First-principles data

At the HSE06 on r²SCAN+rVV10 geometries level, Ti-substituted Pbca HfO2 (antipolar orthorhombic), Ti/(all cations) = 12.5% (epitaxially strained to the (111) plane of the polar phase at -2% biaxial strain, in its own lowest-energy orientation, single Hf28Ti4O64 SQS) (remark: not checked against measurements) shows an energy of the highest filled state with respect to the polar Pca2_1 film's, with the anions as the alignment reference of -0.13 eV and an E_CBM − E_CBM(polar Pca21 film), aligned at the anions of -0.10 eV. According to r²SCAN+rVV10//rev-vdW-DF2, the reaction RuHF4* + H* → RuF4* + H2* on Al/Ru-terminated RuAl(110) (remark: the same calculation in rev-vdW-DF2 missed its lab check; only an estimate, as no saddle converged; the slab's lower magnetic state isn't used) has an ETS − EIS, with the reactants adsorbed separately as the initial state of 1.26 eV.